DFT results

According to HSE06 on r2SCAN geometries, an O atom (bonded to 2 In and 1 Zn; 2.52 Å from the defect) at interstitial H (charge -1; as H on metal; nearest metals Zn at 1.7 Å, In at 1.9 Å, Zn at 2.3 Å, In at 2.7 Å and In at 3.3 Å) in amorphous In-Ga-Zn oxide (In:Ga:Zn = 3:1:1) (remark: such values missed their lab check; a learned potential made the glass; usually not the lowest form at this charge; includes a lasting rearrangement of the glass) has a C_Q(¹⁷O) of 3.98 MHz.
According to rev-vdW-DF2, outward diffusion of B at the Si-terminated C54-TiSi2(111) surface (axes a < b < c, 1.5 B atoms/nm², from its most stable site up to 2.15 Å deep to that on the surface) (remark: not checked against measurements; the clean surface is partly reconstructed) has an overall energy barrier without zero-point correction of 0.73 eV, a ΔZPE‡ of -0.02 eV and a pre-exp. factor (300 °C) of 7.3e+12 s⁻¹.